Calculated properties

When an O atom (bonded to 3 In and 1 Zn; to 2 In and 1 Zn without the defect; 3.79 Å from the defect) at interstitial H (charge -1; as a hydroxyl; nearest metals Zn at 2.4 Å, Ga at 2.4 Å, Ga at 2.8 Å, Ga at 3.4 Å and Ga at 3.6 Å) in amorphous InGaZnO4 (cooled at 270 K/ps) is calculated with LAK on r²SCAN geometries (remark: such values missed their lab check; a learned potential made the glass; metals trap two of the electrons, and in HSE06 such forms are almost never as stable as charge +1; includes a lasting rearrangement of the glass), the C_Q(¹⁷O) is -1.02 MHz.